[PBE+D3] Li4Cd2SiGeO8 in C2: mixing enthalpy with respect to C2221 Li2CdGeO4 and C2221 Li2CdSiO4 = 1.047 meV/atom